DFT results

formula & space group & case & functional & remark & result \\
\hline
MgHfIrIn & F$\bar{4}$3m, #216 & - & LDA & - & volume 16.9 Å³/atom \\
Hf$_{2}$ZrAgN & P4/mmm, #123 & - & PET-OMat-S (machine-learned potential) & - & bulk modulus 156 GPa \\
BiSb$_{3}$Te$_{4}$Br$_{4}$ & Cm, #8 & - & HSE06+D3(BJ) & - & volume 32.4 Å³/atom \\
InGaBP$_{3}$ & P3m1, #156 & ε_[0001] = -1%, uniaxial & PET-OMat-S+D3(BJ) (machine-learned potential) & - & mean lattice thermal conductivity at 300 K 8.149 W/(m K); lattice thermal conductivity across the c axis at 300 K 8.763 W/(m K); lattice thermal conductivity along the c axis at 300 K 6.920 W/(m K); mean lattice thermal conductivity at 300 K with a single isotope of each element 8.225 W/(m K) \\
BiSbTe3 & Pmn21 & - & r2SCAN+D4 & - & energy of formation -0.16 eV/atom \\
Al$_{5}$P$_{2}$As$_{2}$Sb & Imm2, #44 & - & PET-OMAD-S (machine-learned potential) & without LO-TO splitting & top optical phonon 426 cm-1 \\
Zr$_{3}$Se$_{2}$Te$_{4}$ & P$\bar{3}$m1, #164 & - & HSE06+D3(BJ) & - & energy of formation -1.21 eV/atom \\
ZnAl$_{2}$SnO$_{6}$ & R3, #146 & - & MACE-MPA-0 (machine-learned potential) & - & energy of formation -2.37 eV/atom \\